Crystal  Symmetry  System  Functional  Remark  Result  observed
Ni2InTaO6  R3  -  r²SCAN+rVV10  -  largest spin moment on one atom 1.643 μB  -
intermetallic Gd2Tl(11-20) surface  P6_3/mmc, No. 194  slab thickness = 5.4 Å  HISS  doubtful: the result may have an error that comes from the set-up or the analysis  largest spin moment on one atom 7.554 μB  -
AgCo2GaF8  Cmmm  -  PBEsol+SOC  not the ground state  largest spin moment on one atom 2.638 μB; largest orbital moment on one atom, in size 0.434 μB  -
NpCl4 (neptunium tetrachloride)  I4_1/amd, No. 141  -  hybrid DFT (HSE06)  -  largest spin moment on one atom 2.890 μB  -
magnesium vanadium chloride MgV2Cl6  C2/m, No. 12  2D sheet, 2 layers thick  r²SCAN+D3(BJ)  not the ground state  largest spin moment on one atom 2.624 μB  -
Cd2CuP2O8(001) surface  P-1, No. 2  slab thickness = 6.5 Å  DFT (r2SCAN)  -  largest spin moment on one atom 0.692 μB  -
HCuTlSeO5  P2_1/m, No. 11  -  r²SCAN+rVV10  not the ground state  largest spin moment on one atom 0.685 μB  -
NiSO4 (nickel sulfate)  Cmcm, No. 63  -  DFT (LDA)  not the ground state  largest spin moment on one atom 1.607 μB  ordered moment 2.1 μB (CrVO4 type, for Ni, neutron diffraction)
thallium lead selenide Tl2Pb2Se3  P-1, No. 2  In on the Pb site (In_{Pb}), on 1 of 8 sublattice sites  DFT (r2SCAN)  -  largest spin moment on one atom 0.209 μB  -
KOsF6 (potassium hexafluoroosmate(V))  R-3, No. 148  -  DFT (LDA)  -  largest spin moment on one atom 2.031 μB  -
Mn2InTaO6  R3  -  TM  -  largest spin moment on one atom 0.892 μB  -
FeF2  C2/m  -  hybrid DFT (HSE06)  not the ground state  largest spin moment on one atom 3.613 μB  FeF2 (P42/mnm): ordered moment 4 μB (for Fe, 23 K)
K2TlFeO4  I-4  -  PBEsol0  not the ground state  largest spin moment on one atom 4.072 μB  -
tantalum chromium aluminum carbide TaCrAlC  P-6m2, No. 187  (11-20) face, slab thickness = 7.4 Å  DFT (r2SCAN)  doubtful  largest spin moment on one atom 2.736 μB  -
calcium copper platinum oxide CaCuPtO4  Imma, No. 74  -  DFT-PBEsol  -  largest spin moment on one atom 0.536 μB; median energy of the optical transitions 4.855 eV  -
cadmium aluminum zinc sulfide Cd8AlZn15S24  P3m1, No. 156  -  hybrid DFT (HSE06)  doubtful  largest spin moment on one atom 0.000 μB  -
CuMoO4-III  P-1  -  PBEsol+U  not the ground state  largest spin moment on one atom 0.709 μB  -
intermetallic CrZn4  -  (110)-oriented film, ~13 Å slab cut parallel to {210} of the cubic parent structure, with Cd occupying the outermost Zn sites  hybrid DFT (HSE06)  doubtful: the result may have an error that comes from the set-up or the analysis  largest spin moment on one atom 3.900 μB  -
francium chromium selenide FrCrSe2  R3m, No. 160  (11-20) face, slab thickness = 7.7 Å  DFT (r2SCAN)  -  largest spin moment on one atom 3.352 μB  -
CaH2PbO2Br2  Cm  N substituting for O (3-fold site), 1 in 8  hybrid DFT (HSE06)  doubtful: the result may have an error that comes from the set-up or the analysis  largest spin moment on one atom 0.237 μB  -
lanthanum nickel zinc oxide La2NiZnO6  C2/m, No. 12  neutral La vacancy (V_{La}), periodic cell with 40 atoms  r²SCAN+rVV10  -  largest spin moment on one atom 0.501 μB  -
CaMnCl6  C2  -  DFT (LDA)  -  largest spin moment on one atom 3.083 μB  -
MgCrF6  R-3  -  SCAN+rVV10  -  largest spin moment on one atom 1.901 μB  -
BaMnP2S8(11-20) surface  P-3, No. 147  slab thickness = 8.7 Å  HSEsol  -  largest spin moment on one atom 4.070 μB  -
inverse Heusler Mn2CoAl  F-43m, No. 216  -  DFT-PBEsol  doubtful  largest spin moment on one atom 2.420 μB  -
open-framework silicon (Si24)  -  substitutional Ag dopant (Ag_{Si}) (site 1 of 3), 2.78% Ag-doped  DFT (r2SCAN)  -  largest spin moment on one atom 0.092 μB  -
copper aluminate spinel  -  -  M06-SX  -  largest spin moment on one atom 0.854 μB  -
CoI2O6  P2_1, No. 4  -  r²SCAN+rVV10  -  largest spin moment on one atom 2.651 μB  -
nickel silver fluoride NiAgF2  R-3m, No. 166  -  DFT (r2SCAN)  -  largest spin moment on one atom 1.712 μB; mean Fermi velocity 5.556 10⁵ m/s  -
KAgReBr3Cl3  P1, No. 1  -  DFT (r2SCAN)  -  largest spin moment on one atom 2.475 μB; energy of mixing from KAgReCl6 and KAgReBr6 in the P312 structure -2.252 meV/atom  -
VH4O2Cl2  C2/m  -  DD-r²SCANH  not the ground state  largest spin moment on one atom 2.695 μB  -
CaCoS2O8  C2/m, No. 12  -  DFT (LDA)  -  largest spin moment on one atom 2.651 μB  -